Simulation summary

We ran r²SCAN on Ca3Cu2Be2P4 (calcium copper beryllium phosphide) [P-3m1] and found that its volume is 17.5 Å³ per atom.
We ran rVV10 on Cr2Br7Cl [Cm] and found that its shear modulus (Hill average) is 8.12 GPa, its Young's modulus (Hill average) is 21.03 GPa, its largest spin moment on one atom is 2.627 μB and its Poisson's ratio (Hill average) is 0.295.
We ran CAM-B3LYP on Mg2MoInO6 (magnesium molybdenum indium oxide) [R3] and found that its largest spin moment on one atom is 0.888 μB.
We ran r²SCAN on InAl3STe5 [Cm] (under 4.5 GPa) and found that its hole mass (harmonic mean over directions) is 0.762 m_e.
When LuNiF5 [C2/c] is calculated with PET-OMat-S (machine-learned potential) (remark: without LO-TO splitting), the highest zone-center phonon frequency is 561 cm⁻¹.
We ran SOGGA11-X on Cs2CaCd2Te4 (cesium calcium cadmium telluride) [C2/m] and found that its calculated band gap is 3.73 eV.
We ran r²SCAN+rVV10 on Cu3NiTe4 (copper nickel telluride) [P-43m] and found that its density of states within about 0.2 eV of the Fermi level is 0.619 states/eV per atom.
When Mo3WO12 (molybdenum tungsten oxide) [Cm] (ε_biax = +2% in the (001) plane) is calculated with r²SCAN+rVV10, the volume is 12.4 Å³ per atom.
When the Mn-Cd compound MnCd2 [P4/mmm] is calculated with PBEsol (remark: not the ground state), the density of states within about 0.2 eV of the Fermi level is 0.681 states/eV per atom, the mean Fermi velocity is 5.110 10⁵ m/s, the spin polarisation near the Fermi level is -44.32 %, the shear modulus (Hill average) is 29.06 GPa, the Young's modulus (Hill average) is 75.41 GPa and the elastic constant C11 is 113.4 GPa.
We ran rev-vdW-DF2 on La2GeCl2 [R-3m] (+2.4% biaxial strain in the (0001) plane, other dimensions held) and found that its hole mass (harmonic mean over directions) is 0.835 m_e, its energy relative to the unstrained cell is 9.783 meV/atom and its mean in-plane stress, positive in tension is 2.186 GPa.
We ran PBEsol on Cs2PdS2 [Cmc21] and found that its formation energy is -0.91 eV per atom.
When the Co-Pt-Ni compound Co2PtNi3 [P3m1] (-3.6% (0001) biaxial strain, out-of-plane dimension fixed) is calculated with PBEsol, the calculated band gap is 0.00 eV.
We ran r²SCAN+rVV10 on C16H8F6O6S2 [P-1] (remark: doubtful) and found that its mean electron effective mass is 3.32 electron masses.
When C4H12F4O2Se2Sn2 [P-1] is calculated with LDA, the calculated band gap is 3.13 eV.
We ran MS2 on Al3GaO4 (aluminum gallium oxide) [C2] (ε_biax = +2% in the (001) plane) and found that its hole mass (harmonic mean over directions) is 1.226 m_e.
We ran SCAN on 4H hexagonal Ag and found that its density of states within about 0.2 eV of the Fermi level is 0.265 states/eV per atom and its mean Fermi velocity is 14.32 10⁵ m/s.
We ran PBEsol on SnGeSe2 [R-3m] (+3% axial strain along [11-20] at fixed cross-section) and found that its calculated band gap is 0.00 eV.
We ran HSE06+D3(BJ) on VSSe [Cm] and found that its net magnetic moment is 0.33 μB per atom.
When 21R-SiC (-2% axial strain in the [1-100] direction) is calculated with PET-MAD-S 1.6 (machine-learned potential), the energy relative to the unstrained cell is 5.584 meV/atom and the uniaxial stress, positive in tension is -8.679 GPa.
We ran WC on CaMgSn2P4 (calcium magnesium tin phosphide) [I-4] (remark: doubtful: it includes the strain energy of another functional's geometry) and found that its formation energy is -0.36 eV per atom.
When the Sc-Pd-Co compound Sc4PdCo3 [R-3m] is calculated with r²SCAN, the density of states within about 0.2 eV of the Fermi level is 0.664 states/eV per atom.
When CsIn5S8 [C2/m] is calculated with HSE06 (remark: doubtful: it includes the strain energy of another functional's geometry), the formation energy is -0.78 eV per atom.
We ran r²SCAN+D3(BJ) on WMoS4 (tungsten molybdenum sulfide) [Pmma] and found that its volume is 17.9 Å³ per atom.
We ran HSE06 on CsNa2VO4 (cesium sodium vanadium oxide) [I-42m] and found that its calculated band gap is 5.26 eV.